Simulation summary

LDA gives Hf2Zr2C3N (R3m) (+0.75% uniaxial strain parallel to [0001]) a DOS near EF (about ±0.2 eV) of 0.161 states/eV per atom.
LDA predicts that Hf3CrN4 (Pm-3m) has a DOS near EF (about ±0.2 eV) of 0.346 states/eV per atom, a spin polarization P close to the Fermi level of 5.03 % and a largest single-site spin moment (m_max) of 2.475 Bohr magnetons.
GGA-PBEsol gives CdSnPAs (R3m) a DOS near EF (about ±0.2 eV) of 0.236 states/eV per atom and an average vF of 3.768 10⁵ m/s.
GGA-PBEsol predicts that Pt4Ni2Ge2Si (Amm2) (under biaxial strain of -3% in the (001) plane, other dimensions fixed) has a DOS near EF (about ±0.2 eV) of 0.218 states/eV per atom, a strain energy of 38.23 meV/atom and a mean in-plane stress (negative in compression) of -15.73 GPa.
GGA-PBE gives CoAg (P-6m2) a DOS near EF (about ±0.2 eV) of 0.976 states/eV per atom, an average vF of 3.492 10⁵ m/s, a spin polarization P close to the Fermi level of -69.26 % and a largest single-site spin moment (m_max) of 1.787 Bohr magnetons.
RPBE predicts that Fe2Co3Ni3 (R-3m) has a DOS near EF (about ±0.2 eV) of 1.356 states/eV per atom, a spin polarization P close to the Fermi level of -77.04 % and a largest single-site spin moment (m_max) of 2.658 Bohr magnetons.
GGA-PBE gives β′-AgZn (Pm-3m) a DOS near EF (about ±0.2 eV) of 0.247 states/eV per atom and an average vF of 14.57 10⁵ m/s.
rev-vdW-DF2 predicts that Hf2Si3C4Ge (R3m) has a DOS near EF (about ±0.2 eV) of 0.179 states/eV per atom.
r²SCAN predicts that Ni3Sn2Bi2 (C2/m) has a DOS near EF (about ±0.2 eV) of 0.431 states/eV per atom.
optB86b-vdW predicts that NbWSi4 (Amm2) (biaxial ε∥ = +2.25%, (010) plane) has a DOS near EF (about ±0.2 eV) of 0.603 states/eV per atom.
PBEsol+SOC gives a freestanding sheet of FeSe (remark: doubtful) a DOS near EF (about ±0.2 eV) of 0.697 states/eV per atom.
LDA gives FeCoNi2 (Cmmm) (on the lattice of FeCoPt2) a DOS near EF (about ±0.2 eV) of 1.142 states/eV per atom, an average vF of 2.492 10⁵ m/s, a spin polarization P close to the Fermi level of -69.41 % and a largest single-site spin moment (m_max) of 2.918 Bohr magnetons.
LAK gives InSn2N (P63/mmc) (remark: doubtful: the k-mesh, or the interpolation on it, may be too coarse) a DOS near EF (about ±0.2 eV) of 0.332 states/eV per atom.
PBEsol+SOC predicts that InAlSb2 (Cm) has a DOS near EF (about ±0.2 eV) of 0.436 states/eV per atom.
LDA (VWN) gives PtNi3Al4 (P4/mmm) ([001]–[110] shear strain: +5.4%) a DOS near EF (about ±0.2 eV) of 0.402 states/eV per atom.
RPBE gives LiRuGa2 (Fm-3m) a DOS near EF (about ±0.2 eV) of 0.426 states/eV per atom and an average vF of 6.989 10⁵ m/s.